Simulation summary

With PBEsol ΔSCF on r²SCAN+rVV10 geometries, we obtain for a surface In atom (bonded to 3 As, and to 2 O of the adsorbate; 2.4 Å below the adsorbate-free surface's top heavy atom) beside intact adsorbed RuO4 on bare (110) face of In0.5Ga0.5As (at a coverage of 0.69/nm²) (remark: its lab check passed, but had no case like this; the alloy is an ordered stand-in; a bond of the surface opens) an In 3d5/2 core-level shift with respect to the substrate line of -0.02 eV.